Calculated properties

[LDA] CoAgCu2 (Pmm2), +0.8% uniaxial strain along [001]: density of states within about 0.2 eV of the Fermi level = 0.890 states/eV per atom, mean Fermi velocity = 2.916 10⁵ m/s, spin polarisation near the Fermi level = -60.12 %, largest spin moment on one atom = 1.441 μB
[PBEsol] SiNi3 (Pm-3m), on the lattice of PtNi3 (remark: doubtful): density of states within about 0.2 eV of the Fermi level = 0.512 states/eV per atom
[PBE] BaGd (Pm-3m), (001) in-plane biaxial strain of -2% (remark: doubtful): density of states within about 0.2 eV of the Fermi level = 2.347 states/eV per atom, spin polarisation near the Fermi level = -38.03 %
[PW91] RhPtAl2 (P4/mmm): density of states within about 0.2 eV of the Fermi level = 0.413 states/eV per atom, mean Fermi velocity = 5.808 10⁵ m/s
[revPBE] C15 NaPt2, under an applied pressure of 2.5 GPa: density of states within about 0.2 eV of the Fermi level = 0.370 states/eV per atom
[PBEsol] Au3In (Pmmn): density of states within about 0.2 eV of the Fermi level = 0.313 states/eV per atom
[LDA] ordered GeS0.5Se1.5 (P3m1): density of states within about 0.2 eV of the Fermi level = 0.258 states/eV per atom
[LDA] Ta2Si3C3Sn2 (R3m), cell parameters taken from Ge2Si3C3Sn2: density of states within about 0.2 eV of the Fermi level = 0.604 states/eV per atom
[PBE] TiNbAlC (P-6m2): density of states within about 0.2 eV of the Fermi level = 0.338 states/eV per atom
[r²SCAN+D4] Se (C2/m) (remark: doubtful): density of states within about 0.2 eV of the Fermi level = 0.122 states/eV per atom
[PBEsol] ZrAlB4 (Pmmm), (001) in-plane biaxial strain of -1%: density of states within about 0.2 eV of the Fermi level = 0.148 states/eV per atom, energy relative to the unstrained cell = 3.134 meV/atom, mean in-plane stress, positive in tension = -5.355 GPa
[LDA] Pt2AgCu5 (Cmmm), (010) in-plane biaxial strain of -0.75% (remark: doubtful): density of states within about 0.2 eV of the Fermi level = 0.380 states/eV per atom
[PBE] InY6Li (P-6m2), cell parameters taken from CaY6Li: density of states within about 0.2 eV of the Fermi level = 1.606 states/eV per atom, shear modulus (Hill average) = 15.42 GPa, Young's modulus (Hill average) = 39.04 GPa, elastic constant C11 = 50.44 GPa, elastic constant C12 = 21.26 GPa, elastic constant C13 = 14.76 GPa
[PBEsol] InGaNAs (Pmm2), -3% biaxial strain in the (100) plane, other dimensions held: density of states within about 0.2 eV of the Fermi level = 0.193 states/eV per atom, mean Fermi velocity = 4.424 10⁵ m/s, mean in-plane stress, positive in tension = -7.628 GPa
[PBE] AlNi (R-3m): density of states within about 0.2 eV of the Fermi level = 0.406 states/eV per atom
[PBEsol] NdAuPb (P-3m1): density of states within about 0.2 eV of the Fermi level = 1.838 states/eV per atom, spin polarisation near the Fermi level = 64.82 %, largest spin moment on one atom = 3.236 μB, energy relative to the P63mc structure = 102.6 meV/atom